Calculated properties

According to DFT-r2SCAN, Ti70Ca24W6 amorphous alloy (remark: a learned potential made the glass; the alloy has partly unmixed) has a mass density of 3.95 g/cm³.